In2SSe (R3m), donors: 5, acceptors: 5, bias: 0.3; HSE06 with spin-orbit coupling; theoretical E_g^dir − E_g: 0.00 eV; DOS effective mass of electrons in the n region: 0.19 m0
InMg2SbSe2 (Imm2), donors: 5, acceptors: 5, bias: 0.3; HSE06 with spin-orbit coupling; theoretical E_g^dir − E_g: 0.02 eV; DOS effective mass of electrons in the n region: 0.18 m0